The reaction Si-C + H2O → Si-OH + H-C of one molecule with one Si-C bond in hydrogenated amorphous silicon carbide (SiC:H) with 42% H (modelled as Si40C44H60) (at one 1.9 Å bond picked as typical, with the attacked Si bonded to 4 C, and the leaving C to 2 H and 2 Si at angles of 106°, 108° and 109° to the bond) was studied in r²SCAN on r²SCAN+rVV10 geometries (remark: barely checked against measurements; the glass is a bond-switching model; probably about 0.2 eV too low, to judge by coupled cluster on molecules), where its TS energy (relative to the isolated molecule and bare glass) equals 3.00 eV and its ΔE‡ relative to the molecule's lowest minimum beside the bond equals 3.08 eV.
Within optB88-vdW//r²SCAN+rVV10, the reaction O-H* + AlMe2(OiPr) → O-AlMe2* + iPrOH (AlMe2(OiPr) = isopropoxodimethylaluminium) at a full inhibitor layer of aniline (bound by aniline + OH* → C6H6N* + H2O; 4.5 per nm²) on non-crystalline Al<sub>2</sub>O<sub>3</sub> with 7.2 surface OH groups per square nanometer (A = 1.11 nm² per cell) (remark: not checked against measurements; a higher saddle may lie on the way; one patch of a glass that a learned potential made; the slab has a lower form) is found to have a transition-state energy relative to the separated reactants of 2.34 eV, an activation barrier from the adsorbed state of 3.03 eV and an E<sub>TS</sub>(inhibited) − E<sub>TS</sub>(uninhibited), each at its best site of 4.74 eV.
Within r²SCAN on r²SCAN+rVV10 geometries, the reaction Si-O + HF → Si-F + H-O of one molecule with one Si-O bond in amorphous Zn<sub>2</sub>SiO<sub>4</sub> network (one representative site: d(Si–O) = 1.63 Å, attacked Si neighbors 4 O, leaving O neighbors 1 Si + 2 Zn, ∠Si–O–X = 122°, 129° from this bond) (remark: barely checked against measurements; a learned potential made the glass; other bonds change too; probably about 0.2 eV too low, to judge by coupled cluster on molecules; the search is unsure in glasses with a metal; a higher saddle may lie on the way) is found to have a TS energy (relative to the isolated molecule and bare glass) of 1.45 eV.
The reaction Hf(NMe2)4 → C8H23HfN4* + H* (by C-H scission; Hf(NMe2)4 = tetrakis(dimethylamido)hafnium) at a full inhibitor layer of acetic acid (bound by AcOH → C2H3O* + O* + ½ H2; 3.9 per nm²) on bare Mo(110) (1.54 nm² cell) was studied in r²SCAN+rVV10 (remark: not checked against measurements), where its transition-state energy relative to the separated reactants equals -0.02 eV, its activation barrier from the adsorbed state equals 0.92 eV and its E<sub>TS</sub>(inhibited) − E<sub>TS</sub>(uninhibited), each at its best site equals 3.23 eV.
Within ωB97M-V//r²SCAN+rVV10, the reaction MoO2Br2 → MoO2Br* + Br* on non-crystalline Ta<sub>2</sub>O<sub>5</sub> with 4.7 surface OH groups per square nanometer (A = 1.27 nm² per cell) (remark: r2SCAN+rVV10 missed its lab check on barriers; a higher saddle may lie on the way; one patch of a glass that a learned potential made; other bonds change too; the saddle may be that of another motion; the slab has a lower form) is found to have a transition-state energy relative to the separated reactants of -1.45 eV.
The reaction O-[C6H11]* + HfCl4 → O-HfCl3* + [C6H11]Cl at a full inhibitor layer of 3-hexyne (bound by hexyne + H* → C6H11*; 2.7 per nm²), less one molecule per cell, on a-MoO<sub>3</sub> with 4.1 OH/nm² (Mo native oxide model) (A = 1.46 nm² per cell) was studied in HSE06-D3(BJ)//r²SCAN+rVV10 (remark: not checked against measurements; a structure isn't fully relaxed; from a constrained structure, not a true saddle; one patch of a glass that a learned potential made), where its transition-state energy relative to the separated reactants equals 1.13 eV and its activation barrier from the adsorbed state equals 2.20 eV.
The reaction O-H* + HfCp2Cl2 → O-Hf(C5H5)Cl2* + CpH (HfCp2Cl2 = dichlorobis(cyclopentadienyl)hafnium) at a full inhibitor layer of bis(dimethylamino)dimethylsilane (bound by SiMe2(NMe2)2 + H* → SiC4H12N* + C2H7N; 2.1 per nm²), less one molecule per cell, on non-crystalline SiO<sub>2</sub> with 4.1 surface OH groups per square nanometer (A = 1.45 nm² per cell) was studied in rev-vdW-DF2//r²SCAN+rVV10 (remark: not checked against measurements; one patch of a glass that a learned potential made; the reference layer relaxed to a lower form; the slab has a lower form), where its transition-state energy relative to the separated reactants equals 0.77 eV, its activation barrier from the adsorbed state equals 1.58 eV, its E<sub>TS</sub>(inhibited) − E<sub>TS</sub>(uninhibited), each at its best site equals 0.56 eV, its reaction energy to the adsorbed products, relative to the separated reactants equals -0.77 eV and its overall reaction energy, separated reactants to separated products equals -0.36 eV.
The reaction [C5H4N]* + HfCp2Me2 → Me* + [C5H4N]Hf(C5H5)2Me* (HfCp2Me2 = bis(cyclopentadienyl)dimethylhafnium) at a full inhibitor layer of pyridine (bound by pyridine → C5H4N* + ½ H2; 4.7 per nm²), less one molecule per cell, on bare W(110) (1.48 nm² cell) was studied in r²SCAN+rVV10 (remark: not checked against measurements; from a constrained structure, not a true saddle), where its transition-state energy relative to the separated reactants equals 0.61 eV and its activation barrier from the adsorbed state equals 1.86 eV.
The reaction [C4H12NSi]* + Hf(NMe2)4 → NMe2* + [C4H12NSi]Hf(NMe2)3* (Hf(NMe2)4 = tetrakis(dimethylamido)hafnium) at a full inhibitor layer of bis(dimethylamino)dimethylsilane (bound by SiMe2(NMe2)2 → SiC4H12N* + C2H6N*; 1.1 per nm²), less one molecule per cell, on TiN (100), bare (A = 1.78 nm² per cell) was studied in optB88-vdW//r²SCAN+rVV10 (remark: not checked against measurements; from a constrained structure, not a true saddle; its electronic state is in doubt), where its transition-state energy relative to the separated reactants equals 2.08 eV and its activation barrier from the adsorbed state equals 4.97 eV.
Within ωB97M-V//r²SCAN+rVV10, the reaction Mo(CO)6 → MoC6O6(NH2)* (in which the surface's Si-N bond parts, with what it took from the surface in brackets) at a full inhibitor layer of benzenethiol (bound by PhSH + NH2* → C6H5S* + NH3; 3.4 per nm²), less one molecule per cell, on non-crystalline Si<sub>3</sub>N<sub>4</sub> with 4.3 surface NH<sub>2</sub> and 4.3 surface NH per square nanometer (A = 1.16 nm² per cell) (remark: not checked against measurements; its edge-sharing tetrahedra may be unusually reactive; one patch of a glass that a learned potential made; the slab has a lower form) is found to have a transition-state energy relative to the separated reactants of 1.29 eV, an activation barrier from the adsorbed state of 1.81 eV, an E<sub>TS</sub>(inhibited) − E<sub>TS</sub>(uninhibited), each at its best site of 0.12 eV and a reaction energy to the adsorbed products, relative to the separated reactants of -0.16 eV.
The reaction O-H* + Ru(tmm)(CO)3 → O-Ru(CO)3(tmm·H)* (Ru(tmm)(CO)3 = tricarbonyl(trimethylenemethane)ruthenium) at a full inhibitor layer of butanethiol (bound by BuSH + OH* → C4H9S* + H2O; 3.8 per nm²), less one molecule per cell, on disordered RuO2 layer on Ru(0001), with 3.8 OH per nm² (a model of ruthenium's native oxide) (1.57 nm² cell) was studied in r²SCAN+rVV10 (remark: not checked against measurements; a higher saddle may lie on the way; an unconfirmed saddle; its electronic state is in doubt; one patch of a glass that a learned potential made; the reference layer relaxed to a lower form), where its transition-state energy relative to the separated reactants equals 1.23 eV and its E<sub>TS</sub>(inhibited) − E<sub>TS</sub>(uninhibited), each at its best site equals 1.32 eV.
The reaction O-H* + Ru(EtCp)2 → O-Ru(EtCp)* + EtCpH (Ru(EtCp)2 = bis(ethylcyclopentadienyl)ruthenium) at a full inhibitor layer of butanal (bound by butanal + H* → C4H9O*; 3.0 per nm²) on hydroxylated monoclinic ZrO2(-111), with 4.5 bridging OH per nm² (1.33 nm² cell) was studied in optB88-vdW//r²SCAN+rVV10 (remark: not checked against measurements; from a constrained structure, not a true saddle), where its transition-state energy relative to the separated reactants equals 2.78 eV, its activation barrier from the adsorbed state equals 3.66 eV and its E<sub>TS</sub>(inhibited) − E<sub>TS</sub>(uninhibited), each at its best site equals 2.24 eV.
The reaction O-H* + HfCl4 → O-HfCl3* + HCl at a full inhibitor layer of iodoethane (bound by EtI → C2H5* + I*; 1.7 per nm²), less one molecule per cell, on non-crystalline HfO<sub>2</sub> with 6.7 surface OH groups per square nanometer (A = 1.19 nm² per cell) was studied in r²SCAN+rVV10 (remark: not checked against measurements; one patch of a glass that a learned potential made), where its transition-state energy relative to the separated reactants equals -0.97 eV, its activation barrier from the adsorbed state equals 1.53 eV, its E<sub>TS</sub>(inhibited) − E<sub>TS</sub>(uninhibited), each at its best site equals 0.68 eV, its reaction energy to the adsorbed products, relative to the separated reactants equals -1.62 eV and its overall reaction energy, separated reactants to separated products equals -1.01 eV.
Within rev-vdW-DF2//r²SCAN+rVV10, the etch step (*Si)SiBr3 + Br(g) → *Si• + SiBr4(g) (Br• breaking the last Si-Si back bond) on Si(111) with one H on each top Si atom (surface area of 1.15 nm² per cell) (remark: r2SCAN+rVV10 missed its lab check on barriers; a barrierless path may exist; its electronic state is in doubt; semilocal DFT tends to lower or remove radicals' barriers; without the halogen atom's spin-orbit coupling) is found to have a transition-state energy relative to the separated reactants of -0.13 eV.
Within optB88-vdW//r²SCAN+rVV10, the reaction [CHO2]* + HfCl4 → Cl* + [CHO2]HfCl3* at a full inhibitor layer of HCOOH (bound by HCOOH → CHO2* + ½ H2; 6.7 per nm²) on clean Cu(111) surface (A = 1.48 nm² per cell) (remark: not checked against measurements) is found to have a transition-state energy relative to the separated reactants of -1.65 eV, an activation barrier from the adsorbed state of 0.04 eV and a reaction energy to the adsorbed products, relative to the separated reactants of -2.09 eV.
Within optB88-vdW//r²SCAN+rVV10, the reaction Hf(OtBu)4 → Hf(OtBu)3* + OtBu* (Hf(OtBu)4 = tetrakis(tert-butoxo)hafnium) at a full inhibitor layer of (dimethylamino)trimethylsilane (bound by SiMe3(NMe2) → SiC5H14N* + ½ H2; 1.9 per nm²) on clean Ru(0001) surface (A = 1.57 nm² per cell) (remark: not checked against measurements; from a constrained structure, not a true saddle; the inhibitors move aside, over an unknown barrier) is found to have a transition-state energy relative to the separated reactants of 2.14 eV, an activation barrier from the adsorbed state of 2.93 eV and an E<sub>TS</sub>(inhibited) − E<sub>TS</sub>(uninhibited), each at its best site of 4.06 eV.
The reaction Si-Si + HF → Si-F + H-Si of one molecule with one Si-Si bond in silicon (amorphous, hydrogenated, 10 at.% H, cell formula H<sub>12</sub>Si<sub>108</sub>) (representative site, bond length 2.36 Å, first shell of attacked Si: 4 Si, first shell of leaving Si: 4 Si at 88°, 102°, 111° to the bond) was studied in r²SCAN on r²SCAN+rVV10 geometries (remark: barely checked against measurements; a learned potential made the glass; some cells of the glass have a lower form; probably about 0.2 eV too low, to judge by coupled cluster on molecules; the highest of 2 saddles), where its TS energy (relative to the isolated molecule and bare glass) equals 1.76 eV.
Within optB88-vdW//r²SCAN+rVV10, the reaction [C2H3O2]* + Ru(tmm)(CO)3 → [C2H3O2]Ru(tmm)(CO)2* + CO (Ru(tmm)(CO)3 = tricarbonyl(trimethylenemethane)ruthenium) at a full inhibitor layer of acetic acid (bound by AcOH → C2H3O2* + ½ H2; 6.8 per nm²), less one molecule per cell, on clean Co(0001) surface (A = 1.47 nm² per cell) (remark: not checked against measurements; from a constrained structure, not a true saddle; the true top may be higher) is found to have a transition-state energy relative to the separated reactants of 1.08 eV and an activation barrier from the adsorbed state of 1.94 eV.
Within PBE0-D3(BJ) on r²SCAN+rVV10 geometries, the reaction Si-N + H2 → Si-H + H-N of one molecule with one Si-N bond in Si<sub>52</sub>N<sub>56</sub>H<sub>16</sub> model of Si-rich a-SiN:H with 13% hydrogen content (at one 1.79 Å bond picked for a low product, with the attacked Si bonded to 3 N and 1 Si, and the leaving N to 3 Si at angles of 111° and 128° to the bond) (remark: barely checked against measurements; the glass is a bond-switching model; probably about 0.2 eV too low, to judge by coupled cluster on molecules) is found to have a TS energy (relative to the isolated molecule and bare glass) of 1.73 eV and a ΔE‡ relative to the molecule's lowest minimum beside the bond of 1.66 eV.
Within rev-vdW-DF2 on r²SCAN+rVV10 geometries, the reaction Zn-O + H2O → Zn-OH + H-O of one molecule with one Zn-O bond in amorphous InGaZnO<sub>4</sub> network (one representative bond of length 1.89 Å between the attacked Zn (bound to 4 O) and the departing O (bound to 2 Ga and 1 Zn, at 114° and 128° to the bond)) (remark: barely checked against measurements; a learned potential made the glass; other bonds change too; probably about 0.2 eV too low, to judge by coupled cluster on molecules; the search is unsure in glasses with a metal; the attacked bond doesn't fully break) is found to have a TS energy (relative to the isolated molecule and bare glass) of 1.41 eV.
The reaction Si-F + HF → Si-F + HF of one molecule with one Si-F bond in FSG dielectric (SiOF) with [F] = 7 at.% (Si<sub>36</sub>F<sub>8</sub>O<sub>68</sub>) (one 1.58 Å bond taken as typical, bond lengths at the attacked Si: 1.58 Å to F and 1.60, 1.61, 1.61 Å to O, outgoing F attached to 1 Si) was studied in rev-vdW-DF2 on r²SCAN+rVV10 geometries (remark: barely checked against measurements; the glass is a bond-switching model; probably about 0.2 eV too low, to judge by coupled cluster on molecules), where its TS energy (relative to the isolated molecule and bare glass) equals 1.15 eV and its ΔE‡ relative to the molecule's lowest minimum beside the bond equals 1.50 eV.
The reaction O-H* + MoCl5 → O-MoCl4* + HCl at a full inhibitor layer of butylphosphonic acid (bound by BuPO3H2 + OH* → PC4H10O3* + H2O; 3.4 per nm²) on non-crystalline TiO<sub>2</sub> with 4.1 surface OH groups per square nanometer (A = 1.46 nm² per cell) was studied in r²SCAN+rVV10 (remark: not checked against measurements; from a constrained structure, not a true saddle; one patch of a glass that a learned potential made), where its transition-state energy relative to the separated reactants equals 1.96 eV, its activation barrier from the adsorbed state equals 2.70 eV and its E<sub>TS</sub>(inhibited) − E<sub>TS</sub>(uninhibited), each at its best site equals 2.94 eV.